Simulation summary

We ran transition-state theory on r²SCAN+rVV10 on the reaction [C2H3O2]* + HfCp(NMe2)3 → NMe2* + [C2H3O2]Hf(C5H5)(NMe2)2* (HfCp(NMe2)3 = (cyclopentadienyl)tris(dimethylamido)hafnium) at a full inhibitor layer of acetic acid (bound by AcOH → C2H3O2* + ½ H2; 7.6 per nm²) on clean Ru(0001) surface (1.57 nm² cell, gas at 10 Pa) (remark: not checked against measurements; from a constrained structure, not a true saddle; the final products' energy is unknown; with estimated vibrations) and found that its log10(net TOF / s⁻¹) at 150 °C, without competing reactions is -63.9, its log10(net TOF / s⁻¹) at 250 °C, without competing reactions is -53.0 and its log10(net TOF / s⁻¹) at 350 °C, without competing reactions is -45.6.